Calculated properties

Mo3S4SeTe (Cm), sheet, 3 layers by r²SCAN+rVV10 (remark: doubtful) → VBM depth below vacuum 4.41 eV
VScSi4 (F222) by PET-OMat-S (machine-learned potential) (remark: without LO-TO splitting) → ω_max(Γ) 444 cm-1